DFT results

zinc-blende magnesium selenide [F-43m], (110) surface
functional: band alignment (HSE06, as a correction to r²SCAN+rVV10)
HER driving force of conduction-band electrons at pH 7 from HSE06: 0.81 eV
OER driving force of photogenerated holes at pH 7 from HSE06: 1.63 eV
limiting overpotential available for splitting neutral water on the most stable crystal face at the HSE06 level: 0.81 eV

NaLaPdO3 [P-1]
functional: G₀W₀@r²SCAN (with r²SCAN's spin-orbit coupling added)
computed lowest direct G₀W₀ quasiparticle gap including SOC: 3.51 eV
computed ΔEg (direct minus fundamental, SOC-corrected G0W0): 0.12 eV

Ti3Ir3Al2 [P4/mmm]
functional: DFT-r2SCAN
remark: the magnetic order is undecided
magnetic moment per atom: 0.07 μB/atom

GeSeS [P21/c]
functional: DFT-HSE06
computed min. direct gap: 2.99 eV

Ta4Ni3 [P6/mmm]
functional: a learned potential, on slabs that it relaxed and DFT didn't
area-weighted surface energy of the Wulff shape (MLIP-relaxed slabs, no DFT relaxation): 2.90 J m-2
surface area share of the dominant form in the equilibrium morphology (slabs relaxed by ML potential, not DFT): 34 %
flatness of the Wulff construction from slabs optimized with a machine-learned interatomic potential and not with DFT: 1.12
equilibrium morphology elongation (slabs optimised with an ML potential, not with DFT): 1
sphericity of the equilibrium crystal shape from slabs relaxed with a machine-learning potential rather than DFT: 0.98

Ba6PtTi5O18 [P3m1], (10-10) surface
functional: r²SCAN+rVV10
surface energy: 1.36 J m-2

Ba16HfSn7S32 [P1]
functional: DD-r²SCANH with spin-orbit coupling
computed band gap Eg: 3.74 eV

Cu2MgSiSe4 [I-42m]
functional: DFT-r2SCAN
formation energy from the elements: -0.64 eV/atom

Rb2Zn5As4 [Cmcm]
functional: DFT-HSE06
computed min. direct gap: 1.43 eV

K5GeAs3 [Pnma], (100) surface
functional: the study of adsorption in HSE06+D4 (starting from r²SCAN's structures)
energy change on sulfur adsorption using the HSE06 hybrid functional with Grimme's D4 dispersion: -1.45 eV

Li4GeO4 (lithium orthogermanate) [Cmcm]
functional: DFT-HSE06
formation energy from the elements: -2.06 eV/atom

MnHf15O32 [P1]
functional: DFT-r2SCAN
remark: the magnetic order is undecided
largest atomic magnetic moment: 2.56 μ_B
magnetization: 0.07 T
E(lowest non-FM order) − E(FM): 0.0 meV per magnetic atom